Simulation summary

crystal, functional, remark, result
dissociation of adsorbed Ti(CH3) into adsorbed Ti(CH2) and H on the N/Ti-terminated TiN(100) surface, harmonic transition-state theory on r2SCAN+rVV10//rev-vdW-DF2, "the same calculation in rev-vdW-DF2 missed its lab check on barriers; the program warned about an electronic state; the barrier may be too low, as DFT didn't follow the whole path", lg(k_fwd/s⁻¹) at 200 °C 6.1; lg(k_fwd/s⁻¹) at 300 °C 7.4; lg(k_fwd/s⁻¹) at 400 °C 8.4; log10 of the backward rate constant in site⁻¹ s⁻¹ at 300 °C and unit coverages 13.1
surface reaction (CH3)3CNH2_ads → (CH3)3CNH_ads + H_ads on single-crystal Mo(111), harmonic transition-state theory on optB88-vdW//rev-vdW-DF2, the same calculation in rev-vdW-DF2 missed its lab check on barriers, lg(k_fwd/s⁻¹) at 200 °C 5.9; lg(k_fwd/s⁻¹) at 300 °C 7.0; lg(k_fwd/s⁻¹) at 400 °C 7.8; log10 of the backward rate constant in site⁻¹ s⁻¹ at 300 °C and unit coverages -0.4; base-10 logarithm of the reactive sticking coefficient at 300 °C 0.0